Compound; Symmetry; System; Theory; Remark; Result
SrLi4P2; R-3m, rhombohedral; -; HSE06 + spin-orbit coupling; -; intrinsic Seebeck coefficient at 900 K -215 μV K⁻¹
Nb2RuPdSn2; I-42d; -; r²SCAN; -; "maximum Pockels coefficient r_max 2.87 pm/V; maximum n³r 337 pm/V; maximum electro-optic figure of merit n³r/ε (ε along the field) 9.63 pm/V"
RhSi; P21/c; -; r2SCAN + spin-orbit coupling; The undoped crystal's own electrons and holes change the coefficient by 10 μV/K or more up to 10²⁰ per cm³ at 300 K, up to 10²¹ at 600 K and up to 10²¹ at 900 K, and the second set's often at heavier doping and lower temperature too. Those values, of which some even have their sign reversed, hang on the overlap, and on giving electrons and holes the same relaxation time. HSE06 gives these bands no gap; "intrinsic Seebeck coefficient at room temperature -4 μV K⁻¹; intrinsic Seebeck coefficient at 600 K -14 μV K⁻¹; intrinsic Seebeck coefficient at 900 K -20 μV K⁻¹"
Cu4Hf3Si2; P-62m, hexagonal; -; PBEsol + spin-orbit coupling; -; phonon energy ħω below which 50% of the resistivity ρ(77 K) arises 14 meV
RuAlSrO6; P312, trigonal; at T = 300 K; r²SCAN; -; "κL along a in a single 100 nm grain 3.0 W/(m K); κL ∥ b (within one 100 nm grain) 3.0 W/(m K); intragrain lattice thermal conductivity along c for a grain size of 100 nm 1.8 W/(m K)"
AuCu3-type Pt3Y; -; -; r²SCAN; -; electron-phonon resistivity at 300 K 14.0 micro-ohm cm
Ca2SF2; P-3m1, trigonal; at T = 300 K; r²SCAN; -; "size of cubic forces relative to harmonic forces in per cent for classical thermal motion 19; four-phonon percentage of the total scattering rate of heat-carrying phonons 12; wave-like tunneling share of κL in percent 5"
MoZnBa2O6; Fm-3m, cubic; electron carriers; HSE06 + spin-orbit coupling; -; "300 K Seebeck coefficient when doped to 1e+18 carriers per cubic centimeter -644 μV K⁻¹; 300 K Seebeck coefficient when doped to 1e+19 carriers per cubic centimeter -446 μV K⁻¹; 300 K Seebeck coefficient when doped to 1e+20 carriers per cubic centimeter -253 μV K⁻¹; 300 K Seebeck coefficient when doped to 1e+21 carriers per cubic centimeter -93 μV K⁻¹"
Ag2In2Te3S; C2; at 300 K; r2SCAN+rVV10; -; "50% thermal conductivity accumulation frequency 17 cm⁻¹; 90% thermal conductivity accumulation frequency 67 cm⁻¹"
AlIn2N3; Cmc2_1, orthorhombic; -; r²SCAN; -; "maximum Pockels coefficient r_max 2.01 pm/V; maximum n³r 30.7 pm/V; maximum electro-optic figure of merit n³r/ε (ε along the field) 2.54 pm/V"
chalcopyrite CdSiAs2; I-42d; -; r2SCAN + spin-orbit coupling; -; "intrinsic conductivity per unit relaxation time (σ/τ) at T = 600 K 8.6e-05 ×10¹⁸ per Ω m s; intrinsic conductivity per unit relaxation time (σ/τ) at T = 900 K 0.0057 ×10¹⁸ per Ω m s"
SrCaSn; Pnma; electrons; r2SCAN + spin-orbit coupling; The undoped crystal's own electrons and holes change the coefficient by 10 μV/K or more up to 10¹⁸ per cm³ at 600 K and up to 10¹⁹ at 900 K, and the second set's often at heavier doping and lower temperature too. Those values hang on the gap, and on giving electrons and holes the same relaxation time. r2SCAN usually makes a gap too narrow. HSE06 gives these bands a gap of 0.64 eV; "300 K Seebeck coefficient when doped to 1e+18 carriers per cubic centimeter -366 μV K⁻¹; 300 K Seebeck coefficient when doped to 1e+19 carriers per cubic centimeter -179 μV K⁻¹; 300 K Seebeck coefficient when doped to 1e+20 carriers per cubic centimeter -76 μV K⁻¹; 300 K Seebeck coefficient when doped to 1e+21 carriers per cubic centimeter -41 μV K⁻¹"
trizirconium tetranitride; R-3m, rhombohedral; at T = 300 K; r²SCAN; -; "median mean free path of heat carriers 8.4 nm; median group speed of heat-conducting phonon modes 3.9 km s⁻¹; median relaxation time τ of the heat carriers 2.3 ps"
HgCd3Te4; I-42m; -; r2SCAN+rVV10; -; "1D u_rms(Hg) at 0 K 0.048 Å; 1D u_rms(Cd) at 0 K 0.050 Å; 1D u_rms(Te) at 0 K 0.043 Å"
Sc2Se2S; Immm, orthorhombic; at T = 300 K; r²SCAN; -; "50% thermal conductivity accumulation frequency 64 cm⁻¹; 90% thermal conductivity accumulation frequency 166 cm⁻¹"
ordered Sb2Se1.5S1.5; P2_1/m, monoclinic; electron carriers; r2SCAN + spin-orbit coupling; The undoped crystal's own electrons and holes change the coefficient by 10 μV/K or more up to 10¹⁸ per cm³ at 900 K, and the second set's often at heavier doping and lower temperature too. Those values hang on the gap, and on giving electrons and holes the same relaxation time. r2SCAN usually makes a gap too narrow. HSE06 gives these bands a gap of 1.47 eV; "300 K Seebeck coefficient when doped to 1e+18 carriers per cubic centimeter -492 μV K⁻¹; 300 K Seebeck coefficient when doped to 1e+19 carriers per cubic centimeter -294 μV K⁻¹; 300 K Seebeck coefficient when doped to 1e+20 carriers per cubic centimeter -106 μV K⁻¹; 300 K Seebeck coefficient when doped to 1e+21 carriers per cubic centimeter -27 μV K⁻¹"
GaV3N; Cmcm, orthorhombic; -; r²SCAN; -; "percent change in lattice parameter a per 1% change in volume 0.27; relative change in lattice constant b (%) for a volume expansion of 1% 0.50; relative change in cell parameter c (%) for a relative volume change of 1% 0.23"
Ba6Te3Se2S; C2/m, monoclinic; at T = 300 K; r2SCAN+rVV10; -; "phonon thermal conductivity 3.9 W/(m K); kL (no isotope scattering) 4.0 W/(m K); lattice thermal conductivity of a polycrystal with 100 nm grains 2.6 W/(m K); lattice thermal diffusivity 3.7 mm²/s; ρc_v 1.05 MJ/(m³ K); heat-capacity-weighted anharmonic phonon linewidth as a percentage of frequency 1.5"
infinite-layer CuCaO2; -; -; r²SCAN; may be too low, without LO-TO splitting; ω_max 632 cm⁻¹
trinickel diborate; Pnnm, orthorhombic; at T = 600 K; r2SCAN+U; -; "lattice contribution to the thermal conductivity parallel to a 6.1 W/(m K); κ_lat (b axis) 5.3 W/(m K); c-axis phonon thermal conductivity kph 5.9 W/(m K)"
gadolinium oxyselenide; P-3m1, trigonal; at T = 600 K; r²SCAN; -; "κL along a in a single 100 nm grain 5.2 W/(m K); κL ∥ b (within one 100 nm grain) 5.2 W/(m K); intragrain lattice thermal conductivity along c for a grain size of 100 nm 3.3 W/(m K)"
InPO4; Pnma; holes; r2SCAN + spin-orbit coupling; -; "300 K Seebeck coefficient when doped to 1e+18 carriers per cubic centimeter 719 μV K⁻¹; 300 K Seebeck coefficient when doped to 1e+19 carriers per cubic centimeter 521 μV K⁻¹; 300 K Seebeck coefficient when doped to 1e+20 carriers per cubic centimeter 324 μV K⁻¹; 300 K Seebeck coefficient when doped to 1e+21 carriers per cubic centimeter 139 μV K⁻¹"
hexagonal tungstia; P6/mmm, hexagonal; electron carriers; r2SCAN + spin-orbit coupling; The undoped crystal's own electrons and holes change the coefficient by 10 μV/K or more up to 10¹⁸ per cm³ at 900 K, and the second set's often at heavier doping and lower temperature too. Those values hang on the gap, and on giving electrons and holes the same relaxation time. r2SCAN usually makes a gap too narrow. HSE06 gives these bands a gap of 1.68 eV; "300 K Seebeck coefficient when doped to 1e+18 carriers per cubic centimeter -477 μV K⁻¹; 300 K Seebeck coefficient when doped to 1e+19 carriers per cubic centimeter -294 μV K⁻¹; 300 K Seebeck coefficient when doped to 1e+20 carriers per cubic centimeter -149 μV K⁻¹; 300 K Seebeck coefficient when doped to 1e+21 carriers per cubic centimeter -25 μV K⁻¹"
Al3Sr3Ge2SbO14; P321, trigonal; electron carriers; r2SCAN + spin-orbit coupling; -; "300 K Seebeck coefficient when doped to 1e+18 carriers per cubic centimeter -387 μV K⁻¹; 300 K Seebeck coefficient when doped to 1e+19 carriers per cubic centimeter -198 μV K⁻¹; 300 K Seebeck coefficient when doped to 1e+20 carriers per cubic centimeter -61 μV K⁻¹"